Crystal, Symmetry, Theory, Result
Sr₂MgAu₄Al₃, "P4̄m2, No. 115", r2SCAN, mean Bader charge on strontium atoms 1.42 e; mean Bader charge on magnesium atoms 1.51 e; mean Bader charge on gold atoms -2.18 e; mean Bader charge on aluminum atoms 1.46 e
Li₄FeCr₃O₈, "C2/m, No. 12", HSE06, magnitude of the largest Fe magnetic moment within atomic spheres 4.01 μB; magnitude of the largest Cr magnetic moment within atomic spheres 2.46 μB; magnitude of the largest O magnetic moment within atomic spheres 0.11 μB